r²SCAN run on BaCu2Al (R-3m), +2.25% uniaxial strain along [0001] finished: density of states within about 0.2 eV of the Fermi level = 0.467 states/eV per atom, mean Fermi velocity = 6.220 10⁵ m/s, energy relative to the unstrained cell = 2.771 meV/atom, uniaxial stress, positive in tension = 1.795 GPa
v2-sregTM run on tetragonal AgNiTi2 (P4mm, tetragonal) finished: density of states within about 0.2 eV of the Fermi level = 0.611 states/eV per atom, mean Fermi velocity = 3.322 10⁵ m/s
optPBE-vdW run on rhombohedral Al2MgSr (R3m, rhombohedral) finished: density of states within about 0.2 eV of the Fermi level = 0.613 states/eV per atom, mean Fermi velocity = 4.720 10⁵ m/s
PBEsol run on tetragonal IrV (P4/mmm, tetragonal), in the unit cell of VNi finished: density of states within about 0.2 eV of the Fermi level = 0.912 states/eV per atom, mean Fermi velocity = 5.848 10⁵ m/s
r²SCAN+SOC run on orthorhombic In2Cu2B (Immm, orthorhombic) finished: density of states within about 0.2 eV of the Fermi level = 0.341 states/eV per atom
PBEsol run on tetragonal RuIrCaSi2 (I-4m2, tetragonal) finished: density of states within about 0.2 eV of the Fermi level = 0.498 states/eV per atom, shear modulus (Hill average) = 81.51 GPa, Young's modulus (Hill average) = 205.3 GPa, elastic constant C11 = 265.6 GPa, elastic constant C12 = 108.9 GPa, elastic constant C13 = 87.29 GPa
r²SCAN run on hexagonal Ru2Re (P6_3/mmc, hexagonal) finished: density of states within about 0.2 eV of the Fermi level = 0.714 states/eV per atom, Drude plasma energy (mean over directions) = 7.197 eV, Drude plasma energy (in the basal plane) = 7.394 eV, Drude plasma energy (along c) = 6.785 eV, resistivity times mean free path, ρλ (mean over directions) = 6.287 10⁻¹⁶ Ω m², resistivity times mean free path, ρλ (in the basal plane) = 6.033 10⁻¹⁶ Ω m²
HSE06 run on TaC (Cmcm), on the lattice of TaB finished: density of states within about 0.2 eV of the Fermi level = 0.385 states/eV per atom, mean Fermi velocity = 7.518 10⁵ m/s